Simulation summary

Compound	Space group	Case	Theory	Mean atomic volume [Å^3/atom]
SrGa₂Se₄	#66	ε_biax = +2.4% in the (010) plane	MACE-MPA-0 (machine-learned potential)	28.8
LiCuBi₂S₆	#146	ε_biax = -1.2% in the (0001) plane	MACE-MPA-0 (machine-learned potential)	21.5
Ge₂BiAsTe₅	#156	P3m1 atomic arrangement with 20% mixed pairs	rev-vdW-DF2	29.3
ordered SnS₁.₅Se₀.₅	#156	-	optB88-vdW	24.6